Calculated properties

OH-terminated anatase TiO2(001) (4.7 terminal OH nm⁻²), surface Ti atom (bonded to 5 O, and to Cl of the adsorbate; 1.6 Å below the adsorbate-free surface's top heavy atom; one of 3 alike) beside intact adsorbed ZrCl4, adsorbed at a surface density of 0.78 × 10¹⁴ per cm² / r²SCAN+rVV10 (remark: the real surface's full reconstruction is left out) / smallest bond length d(Ti–O) 1.88 angstrom / largest bonded Ti–O distance 1.98 angstrom / interatomic distance of the Ti-Cl bond (substrate to adsorbate) 2.53 angstrom